Computed values

Within r²SCAN+rVV10, Ge₂SnClF₇ in Cm, no. 8 is found to have a ΔE_mix vs. C2/m Ge₂SnF₈ and C2/m Ge₂SnCl₈ of 20.56 meV per atom.